First-principles data

GGA-PBEsol run on Hg2MnReO6 (No. 225) (remark: not the ground state) finished: net spin moment = 0.39 μB per atom
GGA-PBE run on (11-20) wurtzite AlN surface, 7.8 Å film finished: E_vac − E_CBM = 2.95 eV [experiment: AlN (P63mc): electron affinity = 1.9 eV]